According to r²SCAN, B3PS3 (C2221) has a density of 2.84 g/cm³, an energy above competing phases of 85 meV/atom and a cohesive energy of 4.81 eV/atom.
According to r²SCAN, RbZnIn2P3 (P3m1) has a density of 4.39 g/cm³, an energy above competing phases of 5 meV/atom and a cohesive energy of 2.90 eV/atom.
At the r2SCAN+rVV10 level, NaVO2 (R-3m) shows a density of 4.32 g/cm³ and a cohesive energy of 5.38 eV/atom.
At the r²SCAN level, CoReO4Cl (R3m) shows a density of 4.23 g/cm³, an energy above competing phases of 45 meV/atom and a cohesive energy of 5.05 eV/atom.